Simulation summary

Formula & Symmetry & System & Functional & Remark & Heat of formation [eV per atom] \\
\hline
Li3Y3Pd2PtSi3 & Cm & Cm order & LDA & doubtful: it includes the strain energy of another functional's geometry & -0.80 \\